Within r2SCAN+rVV10, orthorhombic KAs in P212121 is found to have a mass per unit volume of 3.11 g/cm³, a decomposition energy (negative if stable) of -26 meV/atom and an E_coh per atom of 2.58 eV/atom.
Within DFT-r2SCAN, monoclinic Mg7Pd2Ga2 in C2/m is found to have a mass per unit volume of 4.29 g/cm³, a decomposition energy (negative if stable) of 5 meV/atom, an E_coh per atom of 2.73 eV/atom and an electronic DOS g(EF) of 0.29 per eV per atom.
Within DFT-r2SCAN, monoclinic K2Mg2ZnO4 in C2/c is found to have a mass per unit volume of 3.23 g/cm³, a decomposition energy (negative if stable) of 48 meV/atom and an E_coh per atom of 4.09 eV/atom.
Within DFT-r2SCAN, Y16CoW7O48 in P1 is found to have a mass per unit volume of 6.32 g/cm³, a decomposition energy (negative if stable) of 38 meV/atom and an E_coh per atom of 6.84 eV/atom.